At the rev-vdW-DF2 level, SiBrI* → SiI* + Br* on the Si-terminated tetragonal WSi₂(112) surface shows a breaking Br-Si bond distance at the TS of 2.52 Å, a magnitude of the imaginary vibrational wavenumber at the saddle point, slab kept rigid of 37 cm-1, a total net Bader charge of the adsorbed species in the TS geometry of -0.27 e and a ZPE difference between transition state and initial state of -0.01 eV.

At the HISS level, a vacancy of O next to a vacancy of O in beta-Ga2O3 (space group C2/m) (on the O site with 3 Ga neighbours at a mean 1.91 Å and the O site with 4 Ga neighbours at a mean 2.01 Å, net spin 1 μB at charge +3 and 0 μB at charge +2, in a metastable form at charge +2) (remark: one charge is never the lowest (negative U); the pair isn't bound at some charges; this method missed its lab check) shows an ε(2+/3+) − E_v of 2.44 eV and an E_c − ε(2+/3+) of 2.95 eV.

According to PBE0-D3(BJ) on r2SCAN+rVV10 geometries, the reaction B-C + HF → B-F + H-C of one molecule with one B-C bond in amorphous SiBCN with 8% H (modelled as Si28B24N54C8H10) (at one 1.78 Å bond picked as typical, with the attacked B bonded to 3 N and 1 C, and the leaving C to 3 B and 1 Si at angles of 81°, 94° and 122° to the bond) (remark: the glass is a bond-switching model; this glass's gap and easiest reactions may be those of defects; the molecule splits at another bond first) has a calculated E_g (supercell, Γ, product state) of 3.85 eV.

At the r2SCAN ΔSCF level, an O atom (neighbours Ga at 1.89 Å (which has 4 O), Zn at 2.05 Å (3 O), In at 2.18 Å (6 O), Zn at 2.23 Å (4 O); 3.64 Å from the defect) at an O vacancy holding one H (charge +1; as H on metal; the missing O was bonded to 2 Ga and 1 Zn; nearest metals Ga at 1.8 Å, Zn at 2.0 Å, Ga at 2.8 Å, Zn at 3.2 Å and In at 3.3 Å) in amorphous InGaZnO4 (remark: not checked against measurements; a learned potential made the glass; without the cell's charged background, about 0.2 eV higher per unit of positive charge) shows an O 1s chemical shift in binding energy, referenced to the average of all O sites in the defect-free film of 0.35 eV.

According to ωB97M-V//PBE0-D3(BJ), the gas-phase reaction Sn(NMe2)3(OiPr) → Sn(NMe2)2(OiPr) + NMe2 (remark: not checked against measurements) has a BDE at 298 K of 241.4 kJ mol⁻¹, a Gibbs free energy of reaction at 298 K and 1 bar of 182 kJ mol⁻¹, a Gibbs free energy of reaction at 500 K and 1 bar of 141 kJ mol⁻¹ and a Gibbs free energy of reaction at 700 K and 1 bar of 100 kJ mol⁻¹.

According to DFT-LDA, polar orthorhombic (Pca21) Hf0.5Zr0.5O2 with Y on 6.25% of the cation sites and compensating vacancies on 1.56% of the O sites ((111) film at 0% biaxial strain, one quasi-random Hf15Zr15Y2O63 cell) (remark: not checked against measurements) has a direction-averaged clamped-strain static permittivity of 22.9, a low-frequency dielectric constant along the growth direction at constant strain of 22.6, a ⟨ε_∞⟩ of 5.24, an ε_a at fixed strain (static, long axis) of 19.9, a static dielectric constant along b at fixed strain of 24.5 and a polar-axis (c) static dielectric constant, strain-clamped of 24.3.

At the r2SCAN+rVV10 with PBEsol's Born charges and ε∞ level, perovskite-type SrTiO₃ in which barium replaces 3 of the strontium atoms in 4 formula units (lowest arrangement found, (111) film at 0% biaxial strain, space group Pm, pseudocubic axes a ≤ b ≤ c, single domain at 0 K and fixed strain) (remark: this method missed its lab check; for one orientation of the dopants; the cell is polar, so this may be a frozen ferroelectric's response; omits the quantum motion that keeps real SrTiO3 non-polar) shows a lowest eigenvalue of ε(0) of 39.0, an intermediate principal static dielectric constant of 76.5 and a maximum static dielectric eigenvalue ε_max of 96.9.

According to ωB97M-V//ωB97X-D3(BJ), gaseous Ni(NH3) (name: amminenickel) has a Ni 3d character of the added electron's orbital in the dissociated anion of 95 % and a spatial extent (rms radius) of the excess-electron orbital in the fragmented anion of 0.9 Å.

According to r2SCAN+rVV10, the reaction Si-H* + MoCl5 → Si-MoCl4* + HCl (ligand exchange on a hydrogen-ended surface) on H-covered Si(100)-(2×1) at 1 ML (one H per dimer atom) (1.18 nm² cell) has a formed Mo-Si bond length in the final state (FS) of 2.50 Å.

At the r2SCAN+rVV10 level, initially bare cubic TaN(100), after adsorbing 10.4 F per nm² (0.77 nm² cell) (remark: r2SCAN+rVV10's magnetism here may be an artefact; the slab may be too thin; the starting surface has a lower form) shows an initial-state mean Bader charge of the surface tantalum atoms that go on to bond 1 added F of 1.90 e, a final-state mean Bader charge of surface tantalum bonded to 1 added F of 2.42 e, a d_bb(Ta–N), mean over intact back bonds, before modification, surface Ta bonded to 1 added F of 2.189 Å and a mean Ta–N back-bond length after modification, intact back bonds of surface Ta bonded to 1 added F of 2.203 Å.

At the G0W0@r2SCAN + r2SCAN+rVV10 relaxation energies level, Al on Zn's site in ZnTe (space group F-43m) (remark: spin-orbit coupling matters here, and is left out; a charge may not be stable; not converged with the cell's size; not checked against measurements) shows an ε(-/+) − E_v of 2.42 eV.

According to r²SCAN, an interstitial H atom in cubic Sc₂O₃ (space group Ia3̄) (in the lowest form on its migration path) (remark: not checked against measurements) has a lowest principal value of the force dipole tensor at defect charge q = +1, Fermi level at the top of the valence band (positive when it dilates the crystal) of 0.9 eV, an intermediate principal value of the elastic dipole tensor (positive = expansive) for charge state +1, Fermi level at the VBM of 2.8 eV and an elastic dipole tensor, max. principal value (q = +1, E_F at VBM, > 0 for expansion) of 5.0 eV.

According to HSE, Au replacing Hf in monoclinic HfO₂ (space group P2₁/c) (net spin 0 μB at charge +1 and 1 μB at charge 0, in a metastable form at charge 0) (remark: one charge is never the lowest (negative U); such values missed their lab check) has a relaxation energy in charge state +1, from the equilibrium geometry of charge state 0 of 1.25 eV, a Huang–Rhys factor for lattice relaxation after the charge-state change 0 → +1, evaluated in charge state +1 of 25, an effective phonon energy at charge +1, +1/0 configuration coordinate of 45 meV, a relaxation energy in charge state 0, from the equilibrium geometry of charge state +1 of 1.32 eV, a Huang–Rhys factor for lattice relaxation after the charge-state change +1 → 0, evaluated in charge state 0 of 30 and an effective phonon energy at charge 0, +1/0 configuration coordinate of 39 meV.

At the LC-ωPBE-D3(BJ)/SMD//B3LYP-D4 level, the aqueous-phase oxidation of SiH₃-SnH₃ (a model cluster for SiGeSn) with H₂O₂ at the Si-Sn bond (3 further explicit waters, etchant at 1 mol/L, multistep oxidation) (remark: this method missed its lab check; the change with temperature is unreliable) shows a common logarithm of the transition-state theory (TST) rate per bond per second in 1 molar etchant at 80 °C of -10.8.

At the HSE06 on r2SCAN geometries level, a Zn atom (bonded to 5 O at 1.96 to 2.26 Å) in amorphous Ga-Zn oxide (Ga:Zn = 5:1) (defect-free, quenched sample 1) (remark: such values missed their lab check; a learned potential made the glass) shows a ⁶⁷Zn quadrupole coupling C_Q (eQV_zz/h) of 16.0 MHz.

At the r²SCAN level, the polar Pca2₁ phase of ZrO₂ with 6.25 cat.% La and compensating vacancies on 1.56% of O sites, the La filling adjacent cation planes perpendicular to b in turn (stress-free, Zr30La2O63 cell) (remark: not checked against measurements) shows an a-axis lattice constant of 5.318 Å, a b-axis lattice parameter of 5.101 Å and a c-axis length of 5.139 Å.

At the CCSD(T)//PBE0-D3(BJ) level, gaseous RhCl3 (10 Pa in 100 Pa of N2) (remark: not checked against measurements; a ground state's spin is unsure) shows a base-10 logarithm of the equilibrium fraction of formula units that are monomeric at 100 °C of -7.0, a base-10 logarithm of the equilibrium fraction of formula units that are monomeric at 200 °C of -4.1, a base-10 logarithm of the equilibrium fraction of formula units that are monomeric at 300 °C of -2.2 and a base-10 logarithm of the equilibrium fraction of formula units that are monomeric at 400 °C of -0.9.

According to PBEsol ΔSCF on r2SCAN geometries, a vacancy on the Ge sublattice in rutile GeO₂ (space group P4₂/mnm) (charge -4, atom: O with 2 Ge at 1.75 to 1.76 Å, 2.0 Å from the defect) (remark: such values missed their lab check) has an O 1s core-level shift (CLS) referenced to the ideal bulk crystal of -2.79 eV.

At the B2GP-PLYP-D3(BJ)//ωB97X-D3(BJ) level, gaseous SnH2(AsH3) (name: (arsine)dihydridotin) (remark: not checked against measurements) shows a vertical ionization potential of 8.04 eV, an adiabatic IP of 7.48 eV, an EA_adiab of 0.69 eV and a vertical photodetachment energy of the anion of 1.12 eV.

At the r2SCAN+rVV10 level, the 6-cation-layer α-Al₂O₃(112̄0) slab (corundum, R3̄c) in vacuum (indexed on a 4.8 × 4.8 × 13.0 Å cell, with 4 H2O taken up on each face per 36 Å² cell) (remark: not checked against measurements; some molecules are loosely bound and turn easily; sensitive to the arrangement of H) shows an average bond length d_avg of O coordinated to 3 metal atoms at the surface with lower E_vac of 1.84 Å, an average QTAIM atomic charge of O coordinated to 3 cations at the surface with the lower vacuum level of -1.65 e, an average bond length d_avg of O coordinated to 4 metal atoms at the surface with lower E_vac of 1.91 Å, an average QTAIM atomic charge of O coordinated to 4 cations at the surface with the lower vacuum level of -1.68 e, an average bond length of OH bonded to 1 cation on the surface with the lower vacuum level of 1.86 Å and a mean QTAIM charge of OH bonded to 1 cation at the surface with the lower vacuum energy level of -0.77 e.

At the GGA-PBEsol level, the rutile modification of TiO₂ ((110) film at -0.5% biaxial strain, space group Imma, the ideal rutile cell's axes a ≤ b, single domain at 0 K and fixed strain) (remark: the same calculation in r2SCAN+rVV10 missed its lab check; its symmetry isn't settled; undoped rutile TiO2 comes out much too soft) shows a large-signal ε_r (E ⊥ film plane, ±1 MV/cm) of 254, an induced OOP polarization at a bias field of 1 MV/cm of 22.37 μC/cm² and an electrostatic energy density stored at 1 MV/cm along the film normal of 8.59 J/cm³.

At the HSE06-D3(BJ)//r2SCAN+rVV10 with a CCSD(T) cluster correction level, the etch step (*O)3Si(CH3) + HF(g) + H2O(g) → (*O)2SiF(CH3) + *OH + H2O(g) (HF breaking the Si-O back bond, with H2O as the proton's relay) on α-cristobalite SiO₂(101) surface with 4.9 single silanols/nm² (1.63 nm² cell) (remark: r2SCAN+rVV10 missed its lab check on barriers; a better way to the gas may need less) shows an effective barrier (largest energy rise from an earlier to a later state along the pathway, including desorption) of 1.89 eV.

At the r²SCAN level, an O atom (of a hydroxyl; neighbours Zn at 2.02 Å (which has 4 O), In at 2.16 Å (5 O), In at 2.34 Å (6 O); H at 1.010 Å; 1.01 Å from the defect) at interstitial H (charge +1; as a hydroxyl; nearest metals Zn at 2.4 Å, Zn at 2.6 Å, Zn at 2.6 Å, In at 2.7 Å and In at 2.8 Å) in amorphous In-Zn oxide (In:Zn = 1:2) (remark: such values missed their lab check; a learned potential made the glass; the sign means little, as η is near 1) shows a ¹⁷O NMR quadrupolar coupling parameter C_Q of 4.19 MHz and an asymmetry η_Q of the quadrupole coupling tensor of 0.96.

At the scalar-relativistic LDA level, an isolated pair of neutral Mg and Bi atoms (lowest electronic state found, classical scattering by the repulsive part of the potential, by centre-of-mass energy) (remark: not checked against measurements) shows an elastic momentum-transfer cross section Q_m at 100 eV of 4.12 Å², an elastic momentum-transfer cross section Q_m at 300 eV of 2.51 Å², an elastic momentum-transfer cross section Q_m at 1000 eV of 1.29 Å² and an elastic momentum-transfer cross section Q_m at 3000 eV of 0.642 Å².

At the PBE0-D3(BJ)//ωB97X-D3(BJ) level, the unimolecular decomposition of FeF(CO)(g) to Fe(CO)(g) and F(g) (remark: not checked against measurements; a ground state's spin is unsure) shows a D_0 of 5.58 eV.

According to optB88-vdW//rev-vdW-DF2, the reaction Cu(Me-amd)* → Cu* + Me-amd* on Al-terminated θ-CuAl2(001) (Me-amd: N,N'-dimethylacetamidinate) (remark: the same calculation in rev-vdW-DF2 missed its lab check; no saddle, as the path falls straight to the products) has an energy barrier of the proposed pathway from the adsorbed reactant of 0.31 eV and an apparent activation energy along the proposed path, relative to the reactant in the gas phase of -4.18 eV.

At the PBEsol on r2SCAN+rVV10 geometries level, an unsupported (110) nanosheet comprising 8 cationic layers of m-Hf₀.₅Zr₀.₅O₂ (P21/c) (Hf and Zr in alternate planes, 2×1 cell, bare) (remark: not checked against measurements) shows a surface energy per unit area (mean of both faces) of 1.45 J/m2, a ΔE vs. bulk monoclinic (P21/c) of 432.3 meV per cation, a relative energy of the parent bulk polymorph, referenced to bulk monoclinic P21/c of 0.1 meV per cation and a magnitude of the vacuum-level offset between the two faces of 0.04 eV.

At the r2SCAN+rVV10 level, a surface Ru atom (bonded to 9 Ru, and to C and Ru of the adsorbate; 0.1 Å above the adsorbate-free surface's top heavy atom; one of 2 alike) beside intact adsorbed RuCp2 on pristine Ru(0001) (coverage 0.99 per nm²) (remark: partly dissociated, with a bond stretched by over 18%; at best metastable, as a reacted form is lower) shows a minimum bond distance r_min(Ru–Ru) of 2.63 Å, a longest Ru-Ru bond distance of 2.77 Å, an interatomic distance of the Ru-C bond (substrate to adsorbate) of 2.14 Å and a bond length from surface Ru to adsorbate Ru of 2.71 Å.

According to r2SCAN-D4/SMD//B3LYP-D4, the aqueous cleavage of the Si-Sb bond of SiH2(OH)-SbH2 (a cluster model of antimony-doped silicon) by HF (3 further explicit waters, etchant at 1 mol/L, associative path) (remark: this method missed its lab check) has a ΔG(separated reactants → reactant complex) at 25 °C of 18.5 kJ mol⁻¹, a free energy of activation from the separated reactants to the first transition state at 25 °C (Si–F bond formation with 2 hydrogen transfers) of 49.3 kJ mol⁻¹, a G_rel of the 1st intermediate (adduct, T = 25 °C, referenced to separated reactants) of 42.9 kJ mol⁻¹, a ΔG of the second intermediate vs. separated reactants (bond broken, new group bound to the center, 25 °C) of 27.3 kJ mol⁻¹ and a relative free energy of the product complex (PC) at 25 °C, with the sum of the isolated reactants set to zero of -66.4 kJ mol⁻¹.

At the scalar-relativistic CCSD(T) level, an isolated pair of neutral Al and Pt atoms (lowest electronic state found, head-on collision, by centre-of-mass energy) (remark: not checked against measurements) shows an internuclear separation at closest approach for E = 300 eV of 0.798 Å.

At the TASK level, interstitial H near the interface of h-BN on monolayer MoS2 (3.6 Å into the h-BN from interface 2, bonded to 1 N at charge +1, bonded to 2 B at charge -1) (remark: one site in one model; one charge is only metastable; includes a wider rearrangement of the stack; not converged with the cell's size; the same calculation in HSE06 missed its lab check) shows an E(+1/0) − E_v, 1L-MoS₂ of 3.25 eV and an E(+1/-1) − E_v, 1L-MoS₂ of 2.38 eV.

According to r²SCAN, a freestanding (111) thin film (t = 0.74 nm) of NiAl (space group Pm3̄m) (9 atomic layers, both faces Al-terminated, with 7.1 H atoms/nm² adsorbed in an ordered layer on the top face, 300 K, current along [10-1]) (remark: not checked against measurements) has a ballistic conductance per unit width for a Fermi level shift of -0.2 eV of 7.54 G₀/nm, a ballistic conductance per unit width for a Fermi level shift of -0.1 eV of 6.67 G₀/nm, a ballistic conductance per unit width for a Fermi level shift of +0.1 eV of 7.16 G₀/nm and a ballistic conductance per unit width for a Fermi level shift of +0.2 eV of 7.19 G₀/nm.